Li2AlIrO4 [P2/m], +2% biaxial strain parallel to (100) by GGA-PBEsol → lowest optical phonon frequency at Γ (imaginary shown as negative) 116.8 cm^-1, ⟨ε_∞⟩ 4.613, directionally averaged long-wavelength refractive index 2.148
orthorhombic platinum silicide, +1.5% biaxial strain parallel to (100) by SevenNet-l3i5 (machine-learned potential) → lowest optical phonon frequency at Γ (imaginary shown as negative) -46.44 cm^-1
PtAg3 [Pm-3m] by SevenNet-l3i5 (machine-learned potential) → lowest optical phonon frequency at Γ (imaginary shown as negative) 113.0 cm^-1
Ba2PbF6 [Immm], +0.8% biaxial strain in the (010) plane by GGA-PBEsol → lowest optical phonon frequency at Γ (imaginary shown as negative) 27.88 cm^-1
InAsO4 [I41/a], on the lattice of BiAsO4 by r2SCAN meta-GGA → lowest optical phonon frequency at Γ (imaginary shown as negative) -51.09 cm^-1
lead metatantalate (PbTa2O6) [P4/mmm], uniaxial [001] strain of +2.25%, laterally clamped by GGA-PBEsol (remark: doubtful: two programs disagree under PBEsol) → lowest optical phonon frequency at Γ (imaginary shown as negative) -79.17 cm^-1
Ir8PdPt [P4/m] by GGA-PBEsol → lowest optical phonon frequency at Γ (imaginary shown as negative) 117.9 cm^-1
KHI2 [I4/mcm] by r2SCAN+D3(BJ) → lowest optical phonon frequency at Γ (imaginary shown as negative) 30.47 cm^-1, ⟨ε_∞⟩ 3.430, directionally averaged long-wavelength refractive index 1.852, birefringence (n_e − n_o) -0.272